isolated neutral S–In atom pair, lowest state found, referenced to the free atoms
functional: scalar-relativistic PBE0
remark: not checked against measurements
interaction energy at a separation of 0.25 Å: 8326.0 eV
interaction energy at a separation of 0.3 Å: 5554.8 eV
interaction energy at a separation of 0.35 Å: 3833.2 eV
interaction energy at a separation of 0.4 Å: 2685.5 eV
interaction energy at a separation of 0.5 Å: 1434.1 eV
interaction energy at a separation of 0.6 Å: 841.8 eV

the gas-phase reaction [LiH]2 → 2 LiH
functional: a collision-limit estimate on ωB97M(2)//PBE0-D3(BJ)
remark: not checked against measurements
log10 of the upper limit to the high-pressure-limit rate constant (s⁻¹) at 200 °C: -5.1
log10 of the upper limit to the high-pressure-limit rate constant (s⁻¹) at 300 °C: -1.3
log10 of the upper limit to the high-pressure-limit rate constant (s⁻¹) at 400 °C: 1.3

a-InGaZnO (In:Ga:Zn = 2:2:1), Ga atom (neighbours O at 1.80, 1.83, 1.85 and 1.90 Å; nearest metal Ga at 3.00 Å), defect-free, melt-quenched sample 4
functional: r2SCAN ΔSCF
remark: not checked against measurements; a learned potential made the glass
Ga 2p core-level binding energy shift relative to the Ga average in the defect-free film: -0.08 eV

P42/mnm phase of SnO2 in which hydrogen substitutes for 1.04% of the oxygen atoms (5.7×10²⁰ dopants per cm³), neutral dopants on a regular lattice, r2SCAN cell of the dopant-free crystal, SOC off
functional: LAK on r2SCAN geometries
remark: the same calculation in HSE06 missed its lab check
Fermi level position above the VBM: 3.064 eV
optical band gap widening: 1.008 eV
conduction-electron optical mass m_opt: 0.394 m0
plasma energy E_p without background dielectric screening: 1.42 eV

HNEt2 adsorbed on amorphous HfO2 with 6.7 OH per nm², coverage 0.84 per nm², intact
functional: RPBE-D3//r2SCAN+rVV10
remark: not checked against measurements; one small patch, and a learned potential made the glass
adsorption energy, negative when adsorption is favourable: -1.31 eV

amorphous SiO2 with 4.1×10¹⁴ OH/cm², reaction O-H* + O-Hf(NEt2)3* → (O)2Hf(NEt2)2* + HNEt2 (later ligand exchange; following O-H* + Hf(NEt2)4 → O-Hf(NEt2)3* + HNEt2; the grafted Hf is bonded to one O of the surface), 1.45 nm² supercell
functional: transition-state theory on RPBE//r2SCAN+rVV10
remark: r2SCAN+rVV10 missed its lab check on barriers; may be largely strain; one patch of a glass that a learned potential made
decadic logarithm of the kinetic constant for passing over the barrier, k in s⁻¹, at 100 °C: 4.6
decadic logarithm of the kinetic constant for passing over the barrier, k in s⁻¹, at 200 °C: 6.3
decadic logarithm of the kinetic constant for passing over the barrier, k in s⁻¹, at 300 °C: 7.3
decadic logarithm of the kinetic constant for passing over the barrier, k in s⁻¹, at 400 °C: 8.1

bare Ru(0001), reaction SiMe2Cl2 → SiC2H6* + Cl* + Cl* (SiMe2Cl2 = dichlorodimethylsilane), 1.01 nm² cell, gas at 10 Pa
functional: transition-state theory on rev-vdW-DF2//r2SCAN+rVV10
remark: this method missed its lab check on sticking probabilities; with estimated vibrations
log10 of the first-order rate constant for reaction of the adsorbed species, in s⁻¹, at 250 °C: 7.9

one Ti atom on free-standing graphene with a divacancy
functional: RPBE on r2SCAN+rVV10 geometries
remark: the same calculation in r2SCAN+rVV10 missed its lab check
binding energy at the global-minimum site with respect to the free atom, positive if bound: 6.11 eV
energy at the penetration transition state, referenced to the free atom: -4.86 eV
energy at the most stable site relative to an adatom on the pristine sheet: -4.98 eV
transition-state energy for passing through the sheet, relative to an adatom on the pristine sheet: -3.73 eV

Cu (space group Fm-3m), cleavage through a sheet of interstitial H in the (110) plane, 2.77 H per nm² or 1 per 4 primitive cells of the plane, neutral cell, cut between atomic planes 1.26 Å apart
functional: r2SCAN
rigid decohesion energy at an opening of 0.25 Å: 0.247 J/m^2
rigid decohesion energy at an opening of 0.45 Å: 0.635 J/m^2
rigid decohesion energy at an opening of 0.56 Å: 0.870 J/m^2
rigid decohesion energy at an opening of 0.65 Å: 1.063 J/m^2
rigid decohesion energy at an opening of 0.9 Å: 1.567 J/m^2
rigid decohesion energy at an opening of 1.4 Å: 2.367 J/m^2

gas-phase reaction e + Ge(OH) → OH⁺ + Ge + 2e
functional: B2GP-PLYP-D3(BJ)//ωB97X-D3(BJ)
remark: not checked against measurements; an atom's spin-orbit lowering may be too small
thermochemical reaction threshold ΔE(0 K): 17.16 eV

the reaction Ta(CH3O)3(NH3)* → Ta(CH3OH)(CH3O)2(NH2)* on N-terminated ε-TaN(10-11)
functional: harmonic transition-state theory on r2SCAN+rVV10//rev-vdW-DF2
remark: the same calculation in rev-vdW-DF2 missed its lab check on barriers; the barrier may be too low, as DFT didn't follow the whole path
log10 k_fwd (s⁻¹) at 200 °C: 0.4
log10 k_fwd (s⁻¹) at 300 °C: 2.8
log10 k_fwd (s⁻¹) at 400 °C: 4.4
log10(k_−1/s⁻¹), reverse step, T = 300 °C: 7.0

4H-silicon carbide, point defect Ta_i, 4H polytype, charge +1, atom: C with 3 Si at 1.81 to 1.90 Å and 1 Ta at 2.12 Å, 2.1 Å from the defect
functional: r2SCAN ΔSCF
remark: such values missed their lab check
carbon 1s core-electron binding energy minus its value at the same site in the defect-free lattice: -0.03 eV
C 1s binding energy minus its site-averaged value in the defect-free lattice: -0.05 eV
initial-state component of the carbon 1s XPS chemical shift, referenced to the same crystallographic site in the defect-free host: 0.54 eV
ΔE_B(C 1s) due to final-state effects (vs. the same site in the pristine host): -0.57 eV

amorphous InGaZnO4, In atom (neighbours O at 2.04, 2.08, 2.14, 2.15 and 2.31 Å; nearest metal Ga at 2.97 Å; 2.53 Å from the defect) at an O vacancy holding two H (charge +1; as two H on metals; the missing O was bonded to 2 In, 1 Ga and 1 Zn; nearest metals Ga at 2.1 Å, In at 2.2 Å, Zn at 2.3 Å, In at 2.5 Å and Zn at 3.2 Å)
functional: HSE06 on r2SCAN geometries
remark: a learned potential made the glass; the structure isn't a minimum in HSE06; this method's Ga and In couplings were 30 to 70% too small in two measured radicals; the isotropic part lacks core polarization; this form is never the stable one in HSE06
¹¹⁵In isotropic hyperfine coupling constant: -45.7 MHz
smallest-magnitude principal value of the ¹¹⁵In hyperfine tensor: -44.4 MHz
principal value of A(¹¹⁵In) with the second-largest magnitude: -45.1 MHz
¹¹⁵In hyperfine coupling tensor principal component (largest in magnitude): -47.5 MHz

gas-phase dissociation SiH3Ph⁺ → SiH3⁺ + Ph
functional: ωB97M-V//ωB97X-D3(BJ)
remark: not checked against measurements
fragmentation energy at 0 K: 3.21 eV

tungsten (space group Im-3m), substitutional Pt on the W site at the maximum of the generalized stacking fault energy (GSFE) curve for 1/2[1-11] slip on the (110) plane
functional: RPBE on r2SCAN geometries
remark: not checked against measurements; the reference site may not be converged
E_seg at the site nearest the fault plane, negative for binding: -1.192 eV

HfZrO4 (space group Pc), F on O's site next to Si on Hf's site, polar orthorhombic phase, Hf and Zr in alternate (001) planes, charge +1, on the O site with 2 Hf at 2.04 to 2.13 Å and 1 Zr at 2.17 Å
functional: r2SCAN
remark: such values missed their lab check, which had only other elements; the frozen core may make Hf's shifts 10 to 20% too large
Hf 4f XPS binding energy shift from the pristine host (initial-state approximation, one atom 3.2 Å away from the defect center): 0.32 eV